First-principles data

With r2SCAN, we obtain for Cu3NiCr8S16 (10-11) in R3m an E_surf of 0.84 J m⁻².
With r2SCAN+rVV10, we obtain for ZnSnSbP (001) in I212121 (remark: may be polar) an E_surf of 0.80 J m⁻².
Calculations on Fe5Ge2 (10-14) in R-3m with r2SCAN+rVV10 yield an E_surf of 1.96 J m⁻².
With r2SCAN, we obtain for Zr3NiO (130) in Cmcm (without spin polarization) an E_surf of 1.70 J m⁻².
Calculations on Ti3NbAl2 (0001) in P-3m1 with PBEsol yield an E_surf of 2.22 J m⁻².
Calculations on monoclinic NaSbS2 (001) in C2/c with r2SCAN+rVV10 yield an E_surf of 0.34 J m⁻².
Calculations on TaCoSi (013) in Pnma (without spin polarization) with r2SCAN yield an E_surf of 2.94 J m⁻².
With r2SCAN+U, we obtain for FeInF6 (11-20) in R-3 an E_surf of 0.81 J m⁻².
Calculations on YNi6Zn6 (101) in Immm (without spin polarization) with r2SCAN yield an E_surf of 1.63 J m⁻².
With r2SCAN+rVV10, we obtain for the (110) surface of Th2Cu2Sn in P4/mbm an E_surf of 1.49 J m⁻².
Calculations on BiScO3 (01-12) in R3c with r2SCAN yield an E_surf of 0.75 J m⁻².
Calculations on Ag2In2GeS6 (110) in Cc with r2SCAN yield an E_surf of 0.31 J m⁻².
Calculations on the (10-17) surface of pilsenite (Bi4Te3) with r2SCAN+rVV10 yield an E_surf of 0.43 J m⁻².
With r2SCAN, we obtain for Co13Ni2 (001) in P-1 an E_surf of 2.40 J m⁻².
Calculations on tetragonal Fe2B (111) in I4/mcm with r2SCAN yield an E_surf of 2.84 J m⁻².
Calculations on the (111) surface of TaMnIr2 in P4/mmm with r2SCAN yield an E_surf of 2.21 J m⁻².